Calculated properties

1. amorphous SiOCN with 11% H (modelled as Si40O40N18C10H14), reaction Si-O + H2O → Si-OH + H-O of one molecule with one Si-O bond, at one 1.62 Å bond picked as typical, with the attacked Si bonded to 3 O and 1 N, and the leaving O to 2 Si at an angle of 120° to the bond: PBE0-D3(BJ) on r²SCAN+rVV10 geometries (remark: the same calculation in r2SCAN+rVV10 missed its lab check on reaction energies; the glass is a bond-switching model; the attacked bond doesn't fully break) reaction energy ΔE referenced to the isolated molecule and the bare glass, negative if favorable 0.98 eV
2. the reaction Mo(CO)4* → Mo(CO)3* + CO* on Si-terminated tetragonal MoSi2(112): r²SCAN+rVV10//rev-vdW-DF2 (remark: this method puts whole depositions too far uphill) ΔE of reaction with adsorbates at infinite separation -0.17 eV
3. reaction Mo(PhEt)2* + O* → Mo(cyclo[C(CHCH3)CHCHCHCHCH])(PhEt)* + OH* on Mo(321), PhEt: ethylbenzene: rev-vdW-DF2 (remark: this method puts whole depositions too far uphill; close to its periodic image, so may depend on the cell's size) ΔE of reaction with adsorbates at infinite separation 0.02 eV
4. the reaction cyclo[CH(SiCl)CHCHCHCH]* → cyclo[CH(Si)CHCHCHCH]* + Cl* on Si-terminated PtSi(011) (axes b < a < c): optB88-vdW//rev-vdW-DF2 (remark: not checked against measurements) ΔE of reaction with adsorbates at infinite separation -0.08 eV
5. bare cobalt(0001), reaction Ru(tmm)(CO)3 → Ru(tmm)(CO)2* + CO* (Ru(tmm)(CO)3 = tricarbonyl(trimethylenemethane)ruthenium) at a full inhibitor layer of (dimethylamino)trimethylsilane (bound by SiMe3(NMe2) → SiC5H14N* + ½ H2; 2.0 per nm²), 1.47 nm² surface unit cell: rev-vdW-DF2//r²SCAN+rVV10 (remark: not checked against measurements; the inhibitors move aside, over an unknown barrier) ΔE, separated reactants → adsorbed products -1.91 eV
6. amorphous HfO₂ film surface with an areal OH density of 6.7/nm², reaction imidazole → N2C3H3* + H* (by N-H scission), 1.19 nm² surface unit cell: ωB97M-V//r²SCAN+rVV10 (remark: not checked against measurements; one patch of a glass that a learned potential made) ΔE, separated reactants → adsorbed products -0.99 eV
7. cleavage of the bond between Al and CH₃CH(CH₂)CH₃ in CpAl(CH₃CH(CH₂)CH₃)2* yielding CpAl(CH₃CH(CH₂)CH₃)* + CH₃CH(CH₂)CH₃* on the Al/Rh-terminated RhAl(110) slab: RPBE//rev-vdW-DF2 (remark: this method puts whole depositions too far uphill) ΔE of reaction with adsorbates at infinite separation -0.48 eV
8. elementary step CH₄* → CH₃* + H* on CH-covered Ru(0001) with 13.8 preadsorbed CH per nm², 1.02 nm² surface supercell: RPBE//rev-vdW-DF2 (remark: not checked against measurements) ΔE of reaction with adsorbates at infinite separation 2.36 eV